Simulation summary

Task: estimate the PBEsol on HSE06 geometries result for a substitutional molybdenum impurity at the silicon site in beta-silicon carbide (3C polytype, charge 0, spin 1, about Td symmetry, nucleus: C with 4 Si at 1.88 to 1.89 Å, 4.78 Å from the atom with the most spin, mean of 12 alike).
Answer: isotropic ¹³C hyperfine coupling constant 2.93 MHz, dipolar ¹³C hyperfine coupling constant T (A∥ = a_iso + 2T) 0.27 MHz and spin density integrated over the atom's Voronoi cell 0.004 electrons

Task: estimate the DD-PBE0 on HSE06 geometries result for the beryllium–vacancy pair in cubic diamond (carbon) (charge -3, spin 1/2, about Cs symmetry, nucleus: C with 3 C at 1.49 to 1.52 Å, with the most spin, mean of 2 alike).
Answer: isotropic ¹³C hyperfine coupling constant 197 MHz, dipolar ¹³C hyperfine coupling constant T (A∥ = a_iso + 2T) 36.1 MHz and spin density integrated over the atom's Voronoi cell 0.334 electrons